First-principles data

DFT-r2SCAN run on monoclinic Y₂GeRuO₈ (space group C2) finished: gap slope with pressure = -1.5 meV/GPa, theoretical gap slope with log volume = 0.24 eV, theoretical least direct gap slope with log volume = 0.26 eV, log moment slope with log volume = 0.11, hydrostatic bulk modulus = 160 GPa
DFT-r2SCAN run on LiRa2RuO6 (space group Fm-3m) finished: magnetisation = 0.084 T, spin polarisation at Fermi level = 95 %
r2SCAN+U run on BaCaFeF7 (space group P21/c) finished: mean Bader charge (Ba) = 1.76 e, mean Bader charge (Ca) = 1.69 e, mean Bader charge (Fe) = 2.13 e, mean Bader charge (F) = -0.80 e
DFT-r2SCAN run on orthorhombic Mg₄PdIn₂ (space group Cmmm) finished: quadrupole coupling size (In) = 148 MHz, highest NQR line (In) = 23.2 MHz
DFT-r2SCAN run on CuAu3Al2 (space group Imma) finished: unscreened plasma energy of free electrons = 7.66 eV, least unscreened plasma energy over polarisations = 7.35 eV, lowest plasmon = 15.98 eV, plasmonic quality −ε1/ε2 at 633 nm = 0.65, sunlight absorbed by an opaque piece = 25 %, daylight through a 10 nm film = 21 %
DFT-HSE06 run on Ba8Sr3CaW4O24 (space group P-1) finished: theoretical band gap with spin-orbit coupling = 4.35 eV
DFT-r2SCAN run on HfTa2Rh5 (space group Pbam) finished: unscreened plasma energy of free electrons = 2.61 eV, least unscreened plasma energy over polarisations = 2.23 eV, lowest plasmon = 22.41 eV, sunlight absorbed by an opaque piece = 43 %, daylight through a 10 nm film = 17 %, width of hyperbolic range = 0.00 eV
DFT-r2SCAN run on tetragonal Mn₂AlSi (space group I4/mmm) finished: net moment = 0.00 μB/atom
DFT-r2SCAN run on tetragonal Sc₄AuIn₃ (space group P4/mmm) finished: permittivity at 633 nm (ε1) = 2.1, permittivity at 633 nm (ε2) = 16
DFT-r2SCAN run on tetragonal CrPdAl₂ (space group P4/mmm) finished: reflectance (450 nm) = 49 %, reflectance (550 nm) = 45 %, reflectance (633 nm) = 49 %, reflectance (650 nm) = 49 %
DFT-r2SCAN run on orthorhombic Ca₄Cu₄Si₃ (space group Cmcm) finished: width of hyperbolic range = 0.00 eV, mean interband ε2 from 800 to 2500 nm = 25
DFT-r2SCAN run on orthorhombic SrCa₂ (space group Cmcm) finished: resistivity times mean free path along worst axis = 123 ×10⁻¹⁶ Ω m²